First-principles data

AgCuZnSiTe4 (I-4), interstitial H; the study of a defect (r2SCAN, against HSE06's band edges); mid-gap defect formation energy in the most favourable chemical-potential limit 1.56 eV
AlIn3S5Se (P31, trigonal), point defect Zn_Al; the study of a defect (r2SCAN, against HSE06's band edges, with one trapped carrier's self-interaction removed); mid-gap defect formation energy in the most favourable chemical-potential limit 0.76 eV
Mg4TeSe3 (P-43m), Li on Mg's site; the study of a defect (r2SCAN+rVV10, against HSE06's band edges, with one trapped carrier's self-interaction removed); mid-gap defect formation energy in the most favourable chemical-potential limit 0.77 eV
AlAs4LiSi2 (Pc, monoclinic), point defect Na_Li; the study of a defect (r2SCAN, against HSE06's band edges); mid-gap defect formation energy in the most favourable chemical-potential limit 0.99 eV
scheelite-type hafnium silicate (I41/a, tetragonal), point defect Ag_i; the study of a defect (r2SCAN, against HSE06's band edges); mid-gap defect formation energy in the most favourable chemical-potential limit 8.18 eV; E_f(Ag_i) at EF = E_VBM + Eg/2 with μ_Ag at its elemental value 8.18 eV
Al3SbBr6 (P63), Be on Al's site; the study of a defect (r2SCAN+rVV10, against HSE06's band edges, with one trapped carrier's self-interaction removed); mid-gap defect formation energy in the most favourable chemical-potential limit 0.99 eV
Ag2CdSeSiTe3 (Cm, monoclinic), point defect Sb_Te; the study of a defect (r2SCAN+rVV10, against HSE06's band edges); mid-gap defect formation energy in the most favourable chemical-potential limit 1.56 eV
GePBr (Pnma), Se on Br's site; the study of a defect (r2SCAN+rVV10, against HSE06's band edges, with one trapped carrier's self-interaction removed); mid-gap defect formation energy in the most favourable chemical-potential limit 1.01 eV
hafnium germanate (HfGeO4) (I41/a, tetragonal), point defect Mg_i; the study of a defect (r2SCAN, against HSE06's band edges); mid-gap defect formation energy in the most favourable chemical-potential limit 3.43 eV; energy to form the interstitial from its elemental reservoir at a mid-gap Fermi level 0.00 eV
GeAs (R-3), In on Ge's site; the study of a defect (r2SCAN, against HSE06's band edges); mid-gap defect formation energy in the most favourable chemical-potential limit 0.83 eV
TlB3O5 (C2/c), N on O's site; the study of a defect (r2SCAN, against HSE06's band edges); mid-gap defect formation energy in the most favourable chemical-potential limit 1.77 eV
ordered In0.8Al0.2As (I-4m2, tetragonal), point defect Si_In; the study of a defect (r2SCAN, against HSE06's band edges); mid-gap defect formation energy in the most favourable chemical-potential limit 0.10 eV
AlSi3C3N (P3m1), Zn on Al's site; the study of a defect (r2SCAN, against HSE06's band edges, with one trapped carrier's self-interaction removed); mid-gap defect formation energy in the most favourable chemical-potential limit 0.93 eV
Al2C (P63/mmc, hexagonal), point defect H_i; the study of a defect (r2SCAN, against HSE06's band edges); mid-gap defect formation energy in the most favourable chemical-potential limit 0.66 eV
Ba2HfO6Ti (Fm-3m, cubic), point defect Na_i; the study of a defect (r2SCAN, against HSE06's band edges, with one trapped carrier's self-interaction removed); mid-gap defect formation energy in the most favourable chemical-potential limit 1.77 eV; E_f(Na_i) at EF = E_VBM + Eg/2 with μ_Na at its elemental value 1.77 eV
MgGe2SeCl4 (P3m1), S on Cl's site; the study of a defect (r2SCAN+rVV10, against HSE06's band edges, with one trapped carrier's self-interaction removed); mid-gap defect formation energy in the most favourable chemical-potential limit -0.96 eV
Mg2SnSiP4 (I-4), Li on Mg's site; the study of a defect (r2SCAN, against HSE06's band edges, with one trapped carrier's self-interaction removed); mid-gap defect formation energy in the most favourable chemical-potential limit 0.65 eV
K2Li2Zn3S5 (I-4), P on S's site; the study of a defect (r2SCAN, against HSE06's band edges); mid-gap defect formation energy in the most favourable chemical-potential limit 0.95 eV; E_peak of the acceptor emission 1.60 eV; classical barrier for nonradiative carrier capture 0.95 eV
Ba4HfO12Pt2Ti (R-3m, rhombohedral), point defect K_Ba; the study of a defect (r2SCAN+rVV10, against HSE06's band edges, with one trapped carrier's self-interaction removed); mid-gap defect formation energy in the most favourable chemical-potential limit 0.09 eV
AlGa6Ge3N13Zn3 (P63, hexagonal), point defect C_N; the study of a defect (r2SCAN, against HSE06's band edges); mid-gap defect formation energy in the most favourable chemical-potential limit 2.19 eV
AsIrTe (P213, cubic), point defect H_i; the study of a defect (r2SCAN+rVV10, against HSE06's band edges); mid-gap defect formation energy in the most favourable chemical-potential limit 1.38 eV
Cd2Cl6Ru (R-3, rhombohedral), point defect H_i; the study of a defect (r2SCAN+rVV10, against HSE06's band edges); mid-gap defect formation energy in the most favourable chemical-potential limit 1.95 eV
Ba2GaO6Ta (Fm-3m, cubic), point defect K_Ba; the study of a defect (r2SCAN, against HSE06's band edges, with one trapped carrier's self-interaction removed); mid-gap defect formation energy in the most favourable chemical-potential limit -0.36 eV
Au2K2Te4Ti (C222, orthorhombic), point defect H_i; the study of a defect (r2SCAN+rVV10, against HSE06's band edges); mid-gap defect formation energy in the most favourable chemical-potential limit 1.81 eV
boron arsenide (BAs) (P63mc, hexagonal), point defect H_i; the study of a defect (r2SCAN, against HSE06's band edges); mid-gap defect formation energy in the most favourable chemical-potential limit 2.70 eV
Al2SrTe4 (I422, tetragonal), point defect Rb_Sr; the study of a defect (r2SCAN, against HSE06's band edges); mid-gap defect formation energy in the most favourable chemical-potential limit 0.01 eV
chalcopyrite In0.5Ga0.5Sb, point defect H_i; the study of a defect (r2SCAN, against HSE06's band edges); mid-gap defect formation energy in the most favourable chemical-potential limit 1.76 eV
half-Heusler RhSbTi, point defect H_i; the study of a defect (r2SCAN, against HSE06's band edges); mid-gap defect formation energy in the most favourable chemical-potential limit 1.72 eV; H⁺ interstitial formation energy at the valence band edge 0.97 eV
Cu7GaAl6O14 (P63/m), N on O's site; the study of a defect (r2SCAN, against HSE06's band edges, with one trapped carrier's self-interaction removed); mid-gap defect formation energy in the most favourable chemical-potential limit 3.09 eV
O12Si5Ti (C2, monoclinic), point defect H_i; the study of a defect (r2SCAN, against HSE06's band edges); mid-gap defect formation energy in the most favourable chemical-potential limit 0.75 eV
boron nitride (BN) (R3m, rhombohedral), point defect Be_B; the study of a defect (r2SCAN, against HSE06's band edges); mid-gap defect formation energy in the most favourable chemical-potential limit -0.23 eV
MgS3Zn2 (Cmc21, orthorhombic), point defect Cu_Zn; the study of a defect (r2SCAN, against HSE06's band edges); mid-gap defect formation energy in the most favourable chemical-potential limit 0.21 eV